Simulation summary

We ran PBE on AgTaS3 [Cmcm] and found that its net moment is 0.00 μB/atom.